DFT results

When WAg2Cu (Pmmm) is calculated with HSE06, the calculated band-gap energy is 0.00 eV.
When MoCuAl2 (P4/mmm) is calculated with SCAN, the calculated band-gap energy is 0.00 eV.
We ran LDA (VWN) on PdNiSn4 (P4/mmm) and found that its calculated band-gap energy is 0.00 eV.
When RhGaS (Pmn21) (-1% uniaxial strain along [010]) is calculated with optB86b-vdW, the calculated band-gap energy is 0.35 eV.
When Lu2PdAg (P4/mmm) (ε_[110] = +1.5%, uniaxial) is calculated with LAK, the calculated band-gap energy is 0.00 eV.
When ScZrNi2 (Cmmm) is calculated with HSE06, the calculated band-gap energy is 0.00 eV.
When Ir2PdSi2 (P4/mbm) (on the lattice of Co2PdSi2) is calculated with HSE06, the calculated band-gap energy is 0.00 eV.
We ran PBEsol+D3(BJ) on BaHgSbH (P4/nmm) and found that its calculated band-gap energy is 0.00 eV.
We ran HSEsol on TaNb2Mo3 (Cmmm) and found that its calculated band-gap energy is 0.00 eV.
We ran PBEsol0 on Ga5As4Bi (Imm2) and found that its calculated band-gap energy is 0.60 eV.
When CdHOF (Pmn2_1) is calculated with r²SCAN+D3(BJ), the calculated band-gap energy is 2.56 eV.
When BaSr3Co2Pd2N2 (Fmmm) (+0.5% biaxial strain in the (010) plane) is calculated with SCAN+rVV10, the calculated band-gap energy is 0.00 eV.
When TiMoRu3Ir3 (P4mm) is calculated with HSE06, the calculated band-gap energy is 0.00 eV.
When CsH2SI (Pmma) (keeping the RbH2SI lattice) is calculated with DSH, the calculated band-gap energy is 6.80 eV.
We ran r²SCAN+rVV10 on Rb4HIBr2 (P2/m) and found that its calculated band-gap energy is 3.69 eV.
When Si3O4 (P21/c) is calculated with HSE06, the calculated band-gap energy is 1.09 eV.
We ran HSE06 on PbAl2ZrO6 (P-3m1) and found that its calculated band-gap energy is 1.82 eV.
We ran HSE06 on KAuTe2 (P4/mbm) and found that its calculated band-gap energy is 1.33 eV.
We ran LDA on Na3In3SeS5 (P31m) (at 2 GPa) and found that its calculated band-gap energy is 1.63 eV.
When Pb4SnSe2Te3 (R3m) is calculated with r²SCAN+SOC (remark: doubtful: the gap is so narrow that the bands may be crossed or inverted), the calculated band-gap energy is 0.02 eV.
When BeZnTe2 (P-4m2) (+0.75% uniaxial strain along [001]) is calculated with mTASK, the calculated band-gap energy is 2.67 eV.
When Cu2ZnSiO4 (C2/m) is calculated with r²SCAN, the calculated band-gap energy is 1.50 eV.
We ran HISS on MgCd2Zn2O5 (R3m) (+2% biaxial (10-10) strain at constant perpendicular cell length) and found that its calculated band-gap energy is 2.56 eV.
We ran HISS on BaMgCu2Si2 (P-3m1) and found that its calculated band-gap energy is 0.00 eV.